DFT results

We ran vdW-DF-cx on CrAuO2 in R-3m (P = 10 GPa) and found that its magnetic moment is 0.8 μB/atom. When FeCo2Pt in Pmm2 is calculated with GGA-PBEsol, the magnetic moment is 1.6 μB/atom. When rutile FeF2 (biaxially strained by +1% in the (001) plane) is calculated with rSCAN, the magnetic moment is 0.0 μB/atom. Measurements on FeF2 (amorphous) find a saturation moment per atom of 1.3 μB (film, approximate; saturated at high field, below 21 K, magnetization). We ran LAK on La2FeCoO6 in C2/m and found that its magnetic moment is 0.5 μB/atom. When RbMnZn3F9 in P-6c2 is calculated with PBE+U, the magnetic moment is 0.4 μB/atom. We ran vdW-DF on Li2Mn3VO8 in C2/m and found that its magnetic moment is 0.4 μB/atom. When Mn7PtPd6 in P4/mmm is calculated with GGA-PBEsol, the magnetic moment is 2.2 μB/atom. When ZrTi2VO8 in Cm is calculated with r²SCAN, the magnetic moment is 0.1 μB/atom. We ran RPBE on Co8Si3Ge in Pm and found that its magnetic moment is 0.3 μB/atom. We ran r²SCAN on clinopyroxene NaMnGe2O6 and found that its magnetic moment is 0.4 μB/atom. When ZrFe6Ge6 in P6/mmm (biaxially strained by -2.4% in the (11-20) plane) is calculated with LDA (VWN), the magnetic moment is 0.6 μB/atom. We ran GGA-PBEsol on Fe2PtCo in Pmmm and found that its magnetic moment is 1.8 μB/atom. We ran GGA-PBEsol on τ-MnAl in P4/mmm and found that its magnetic moment is 1.1 μB/atom. When EuGeN2 in P3m1 (ε_[1-100] = +2.4%, uniaxial) is calculated with GGA-PBEsol, the magnetic moment is 1.7 μB/atom. When Fe2CoPd in P4/mmm is calculated with LDA, the magnetic moment is 1.9 μB/atom. When MnFe2Ni3 in C2/m (-1% biaxial strain in the (100) plane) is calculated with GGA-PBEsol, the magnetic moment is 1.5 μB/atom. When FeN in Fm-3m is calculated with GGA-PBE (remark: not the ground state), the magnetic moment is 1.1 μB/atom. When FeCo2Ni in P3m1 (keeping the IrCo2Ni lattice) is calculated with LDA, the magnetic moment is 1.6 μB/atom. When breathing pyrochlore CuGaCr4S8 (ε_[111] = +2%, uniaxial) is calculated with GGA-PBE, the magnetic moment is 0.9 μB/atom. When Cu2Mn2AsSb in P4mm (+1.2% uniaxial strain along [001]) is calculated with GGA-PBEsol (remark: not the ground state), the magnetic moment is 1.2 μB/atom. When MnFe2 in Fmmm (+4.5% shear deformation between [001] and [100]) is calculated with GGA-PBE, the magnetic moment is 1.7 μB/atom. When FeCoO2 in P3m1 (ε_[0001] = -0.75%, uniaxial) is calculated with GGA-PBEsol, the magnetic moment is 1.7 μB/atom. We ran PBE+D3(BJ) on MoVS2Te2 in P3m1 (ε_[1-100] = +1.5%, uniaxial) and found that its magnetic moment is 0.1 μB/atom. We ran GGA-PBEsol on CoFeNi2 in Pmmm (remark: not the ground state) and found that its magnetic moment is 0.0 μB/atom.